r2SCAN+U gives Li2TiVO5 (No. 129) a volume of 11.1 Å³/atom.

r²SCAN predicts that HgNb2CTe2 (No. 164) has a density of 8.10 g/cm³, an energy above competing phases of 17 meV/atom, a cohesive energy of 4.73 eV/atom and a states at Fermi level of 0.18 per eV per atom.

HSE predicts that Li5ON (No. 156) has a calculated least direct gap of 2.99 eV.

r²SCAN gives ScW4Al8 (No. 139) a largest atomic moment of 0.05 μB, a magnetisation of 0.02 T, a size of the spin polarisation at Fermi level of 3 % and a lead of parallel spins over the best other order of 1 meV per magnetic atom.

r²SCAN gives MnFe2Au (No. 129) a density of 10.63 g/cm³, an energy above competing phases of 134 meV/atom, a cohesive energy of 4.03 eV/atom and a states at Fermi level of 0.44 per eV per atom.

r2SCAN+rVV10 predicts that PbSeO3 (No. 11) has a bulk modulus of 56 GPa.

derived from G0W0@HSE06 gives NaYCdO3 (No. 12) (start: HSE06) a widening of HSE06's gap by G0W0 of 0.84 eV.

HSE predicts that Cu4TiTe4 (No. 160) has a calculated least direct gap of 0.49 eV.